First-principles data

| compound | symmetry | system | theory | result | experiment |
|---|---|---|---|---|---|
| PtNi₃GeSi₃ | Pm | +3% shear strain between [010] and [100] | LDA | near-Fermi-level density of states (DOS, window half-width ≈ 0.2 eV) 0.297 states/eV per atom; E_strained − E_unstrained 4.153 meV per atom; shearing stress (τ) 3.485 GPa | - |
| 27R-SiC | R3m | -1% biaxial strain in the (0001) plane | PBEsol | hole effective mass mh* harmonically averaged over directions 0.727 m_0; E_strained − E_unstrained 3.999 meV per atom; average in-plane stress (tensile positive) -6.225 GPa | unstrained SiC (phase not stated): hole mass = 1 m_e (mean value) |
| Hg₂SeTe | P3m1 | - | PET-OMat-S (machine-learned potential) | arithmetic mean of the Voigt and Reuss shear moduli 13.09 GPa; VRH-averaged elastic modulus E 34.98 GPa; single-crystal elastic constant C11 53.71 GPa; single-crystal elastic constant C12 29.62 GPa; single-crystal elastic constant C13 22.60 GPa; single-crystal elastic constant C33 62.91 GPa | - |
| Pb₂HfSnO₆ | P4mm | -0.5% biaxial strain in the (001) plane | PBEsol | calculated band-gap energy 2.37 eV | - |